isotropic Eliashberg theory in r²SCAN gives MgInSe2 [P4/mmm] a superconducting critical temperature Tc from the isotropic Eliashberg equations of 3.0 K.